Simulation summary

According to SevenNet-l3i5 (machine-learned potential), orthorhombic Ti-Ta-W compound TiTaW (space group #74) has an E_form of -0.08 eV atom⁻¹.